Formula  Symmetry  Theory  V/N [Å3/atom]
KNd3Te4  P63/mmc  r2SCAN+rVV10  34.2